Simulation summary

We ran HSE on AgAl₅(10-10) surface (No. 164) (12.4 Å film) and found that its electron work function is 4.3 eV.